Al (aluminium) in Fm-3m, randomly distributed substitutional In on Al sites, 25.0 defects per 100 lattice sites, static lattice, directionally averaged by LDA + Kubo-Greenwood on PBEsol geometries (remark: a cell changed shape, which a film might not allow) => ρ<sub>0</sub> 5.4 micro-ohm cm, ratio of residual resistivity ρ<sub>0</sub> to defect content 0.22 μΩ cm per % of sites
GaCl(NiPr<sub>2</sub>) + Cl⁺ + 2e⁻ channel in the electron ionization of gas-phase GaCl<sub>2</sub>(NiPr<sub>2</sub>) by B2GP-PLYP-D3(BJ)//ωB97X-D3(BJ) (remark: not checked against measurements) => reaction threshold energy from thermochemistry at 0 K 17.22 eV
Pt2 cluster adsorbed on clean RuO<sub>2</sub>(110), unreacted with the surface by GGA-PBEsol (remark: the same calculation in r2SCAN+rVV10 missed its lab check; includes a change of the slab's own moment; the slab's magnetism may be an artefact; the heaped form may be barely stable, or a saddle) => heaped or upright minus flat-lying energy difference 2.07 eV
amorphous InGaO_x (In/Ga = 1/5), O atom (bonded to 1 In and 2 Ga; 3.66 Å from the defect) at an O vacancy (charge 0; the missing O was bonded to 1 In and 2 Ga; nearest metals Ga at 1.6 Å, Ga at 2.1 Å, In at 2.2 Å, Ga at 3.0 Å and Ga at 3.3 Å) by r2SCAN meta-GGA (remark: such values missed their lab check; a learned potential made the glass) => ¹⁷O quadrupole coupling C_Q (eQV_zz/h) 5.29 MHz, asymmetry parameter η of the electric field gradient tensor 0.14